Calculated properties

formula  symmetry  method  volume [Å³/atom]
Hf6Zn7  R-3m, #166  DFT (PBEsol)  17
lithium niobate-type zinc metagermanate  -  rigid-ion Morse (force field)  9